Computed values

formula & theory & remark & log10 of the upper-bound rate coefficient in cm³/(molecule·s) at the high-pressure limit (HPL) for the singlet route at 100 °C & log10 of the upper-bound rate coefficient in cm³/(molecule·s) at the high-pressure limit (HPL) for the singlet route at 200 °C & log10 of the upper-bound rate coefficient in cm³/(molecule·s) at the high-pressure limit (HPL) for the singlet route at 300 °C & log10 of the upper-bound rate coefficient in cm³/(molecule·s) at the high-pressure limit (HPL) for the singlet route at 400 °C \\
\hline
gas-phase ligand exchange between RhCl3 and AlH3 to form RhHCl2 and AlH2Cl & collision theory for hard spheres 5 Å across & not checked against measurements; no saddle was found, and the real rate may be far lower; needs a change of spin, so may be far slower; the pair may be trapped as a complex & -9.4 & -9.3 & -9.3 & -9.2 \\